RPBE gives a single Fe adatom at a B step (with a triangular microfacet) of Pt(111) (remark: the same calculation in r2SCAN+rVV10 missed its lab check on metal adatoms; the program warned about an electronic state) an adsorption energy at the base of the step, with respect to an isolated atom (negative means binding) of -4.365 eV.